Simulation summary

1. RbKS3 (space group Cmc21), (100) surface, 7.4 Å film: GGA-PBEsol EA 2.9 eV